{"formula": "L12 FePd3", "xc": "r²SCAN", "maximum site-projected spin moment [Bohr magnetons]": 3.480, "experimental value": "ordered moment 3 μB (Cu3Au (L1_2) type, ordered, for Fe, extrapolated to 0 K, neutron diffraction and magnetization)"}
{"formula": "perovskite GdCrO3 (001)", "case": "slab thickness = 10.5 Å", "xc": "HISS", "remark": "not the ground state", "maximum site-projected spin moment [Bohr magnetons]": 6.936}
{"formula": "Hf3 Se9 Te1 V2", "sg": "No. 156", "xc": "rVV10", "maximum site-projected spin moment [Bohr magnetons]": 1.334}
{"formula": "Ag2 Cu4 Ni1 (11-20)", "sg": "No. 160", "case": "slab thickness = 4.0 Å", "xc": "r²SCAN", "maximum site-projected spin moment [Bohr magnetons]": 0.777}